When an F atom (bonded to B, and to Hf of the surface) of intact adsorbed BF3 on fluorinated (-111) surface of monoclinic HfO2 with 18.3 F atoms per nm² (coverage 0.76 per nm²) is calculated with PBEsol ΔSCF on r2SCAN+rVV10 geometries (remark: not checked against measurements; the surface is metastable, as it has a lower form; a bond of the surface opens), the chemical shift ΔE_b of the fluorine 1s binding energy relative to fluorine bonded to boron in BF3 vapour is -1.55 eV.